| Compound | Space group | System | expt. | Method | Remark | Result |
|---|---|---|---|---|---|---|
| InBAl2Sb2As2 | Pmm2 | - | - | PW91 | - | calculated band gap 0.0 eV |
| PdIr | P4/mmm | superlattice with 1/1 periodicity | - | DFT-PBE | - | calculated band gap 0.0 eV |
| ordered GaSe0.5S0.5 | - | isolated sheet, bilayer, one layer rotated by 180°, S at the hollow site | - | HSE06@PBE | doubtful | conduction band minimum below the vacuum level 3.4 eV |
| WTe2 | - | isolated sheet, 180°-twisted bilayer, Te-on-W stacking | - | hybrid DFT (HSE06) | - | calculated smallest direct gap 1.579 eV |
| ordered Ba0.5Sr0.5O2 | Pmmn | superlattice with 2/2 periodicity | - | rSCAN | - | effective mass of electrons 0.59 m₀ |
| Al2ScYN4 | Cm | - | - | DFT-PBE | - | formation energy -1.3 eV per atom |
| SnZrSi4C2Ge4 | Pmm2 | superlattice with 1/1 periodicity | - | DFT-PBE | - | V/N 19 Å³/atom |
| ZrSSe | - | isolated sheet, bilayer, parallel stacking, S over Se | - | optB88-vdW | - | calculated band gap 0.4 eV |
| GaSe | - | isolated sheet, two monolayers in the same orientation, selenium above selenium | - | PET-OMAD-S+D3(BJ) (machine-learned potential) | - | interlayer binding energy of the bilayer 0.326 J/m2 |
| Zn2HgCdS2Se2 | P3m1 | superlattice with 1/1 periodicity | - | DFT (r2SCAN) | - | effective mass of electrons 0.11 m₀ |
| InYAg2Te4 | I-4 | superlattice with 1/1 periodicity | - | DFT (LDA) | - | V/N 33 Å³/atom |
| ZnHgSeS | R3m | superlattice with 4/4 periodicity | - | PBEsol+D3 | - | formation energy -0.4 eV per atom |
| NbTe4 | P4/mcc | - | a = 6.499, c = 6.837 Å (subcell of superstructure) | DFT-PBE | - | unit-cell parameter a 6.623 angstrom; c-axis length 6.927 angstrom; D_calc 6.594 g/cc; average nearest-neighbor distance ⟨d_NN⟩ 2.902 angstrom; avg. distance from Nb to its 8 NNs 2.902 angstrom |
| Bi2SeTe2 | - | isolated sheet | - | PBE+D3(BJ) | - | formation energy -0.2 eV per atom |
| Cd3Zn3S2Se2Te2 | Pm | superlattice with 1/1 periodicity | - | vdW-DF-cx | - | V/N 27 Å³/atom |
| Bi2Se3 | - | sheet, two layers, parallel, Se over Se | - | DFT (LDA) | - | calculated smallest direct gap 0.674 eV |
| CoMnP4 | P2/m | - | - | DFT (LDA) | doubtful: it includes the strain energy of another functional's geometry | formation energy -0.7 eV per atom |
| NiTc | P4/mmm | superlattice with 1/1 periodicity | - | DFT (r2SCAN) | - | density of electronic states g(E) within roughly 0.4 eV on either side of the Fermi level 1.101 states/eV per atom; intraband plasma frequency ω_p (isotropic average) 7.374 eV; ω_p (basal plane) 7.711 eV; c-axis Drude plasma frequency 6.647 eV; orientation-averaged ρλ product 4.638 10⁻¹⁶ Ω m²; basal-plane ρλ 4.493 10⁻¹⁶ Ω m² |
| PbI2 | - | sheet, two layers, parallel, I over a deeper I | - | PBE+D3(BJ) | - | conduction band minimum below the vacuum level 3.8 eV |
| NbSbTe8 | P422 | superlattice with 1/1 periodicity | - | DFT-PBE | - | V/N 35 Å³/atom |
| hexagonal InGaO3 | - | - | - | DFT-PBEsol | - | effective mass of electrons 0.19 m₀ |
| GaAlS3 | Cc | - | - | DFT-PBE | - | avg. distance from S to its 2 NNs 2.290 angstrom |
| Sn2PdNiCu2Ag2 | Pm | superlattice with 1/1 periodicity | - | DFT-PBEsol | - | density of electronic states g(E) within roughly 0.4 eV on either side of the Fermi level 0.394 states/eV per atom |
| Cu2Li4GeSb | P-4m2 | superlattice with 2/2 periodicity | - | DFT-PBE | - | density of electronic states g(E) within roughly 0.4 eV on either side of the Fermi level 0.196 states/eV per atom |
| TiN | P63/mmc | - | - | DFT (LDA) | - | density of electronic states g(E) within roughly 0.4 eV on either side of the Fermi level 0.386 states/eV per atom |
| ordered Sn0.5Si0.5 | R-3m | - | - | DFT-PBE | - | density of electronic states g(E) within roughly 0.4 eV on either side of the Fermi level 0.246 states/eV per atom |
| SnZrS4 | P3m1 | - | - | DFT (r2SCAN) | - | effective mass of electrons 0.57 m₀ |
| WSSe | - | isolated sheet | - | DFT (LDA) | doubtful | conduction band minimum below the vacuum level 3.5 eV |
| YLuO3 | P-3m1 | 2 + 2 superlattice | - | DFT-PBE | - | bulk modulus 147 GPa |
| Cd2MgZnS2Se2 | P3m1 | 3 + 3 superlattice | - | DFT-PBEsol | - | formation energy -0.8 eV per atom |
| Pt2Ti2GeSi | P-4m2 | - | - | revTPSS | doubtful | effective mass of electrons 0.56 m₀ |
| SnO2 | - | isolated sheet, 180°-twisted bilayer, O-on-Sn stacking | - | PBE+D3(BJ) | - | interlayer binding energy of the bilayer 0.335 J/m2 |